{"compound": "freestanding (010)-oriented Hf0.5Zr0.5O2 thin film 6 cation layers thick, cut from the ferroelectric orthorhombic Pca2_1 phase", "system": "P ∥ c, alternating Hf/Zr planes, 1×2 cell, clean", "method": "one-shot HSE06 on r2SCAN+rVV10 orbitals and geometries", "remark": "not checked against measurements; it may have no barrier to the lower form; only metastable; the k-mesh can miss a band edge", "electron affinity (EA) based on the bulk conduction band edge, averaged over the top and bottom surfaces [eV]": 2.68}
{"compound": "a free-standing (111) film of 5 cation layers cut from cubic (Fm-3m) HfO2", "system": "in-plane lattice relaxed, with areas as cut, bare, held to its symmetry", "method": "one-shot HSE06 on r2SCAN+rVV10 orbitals and geometries", "remark": "not checked against measurements; keeps its phase only while its symmetry is held; the k-mesh can miss a band edge", "electron affinity (EA) based on the bulk conduction band edge, averaged over the top and bottom surfaces [eV]": 2.52}
{"compound": "freestanding (011)-oriented ZrO2 thin film 8 cation layers thick, cut from the ferroelectric orthorhombic Pca2_1 phase", "system": "polar along c, 1×2 lateral cell, O²⁻ excess on the positive face and equal deficit on the negative face, each 1 per 76 Å²", "method": "r2SCAN+rVV10", "remark": "not checked against measurements; the k-mesh can miss a band edge", "electron affinity E_vac − EC (bulk EC, surface with positive bound polarization charge) [eV]": 1.90, "Eea relative to the bulk conduction-band edge (negatively polarised face) [eV]": 2.12}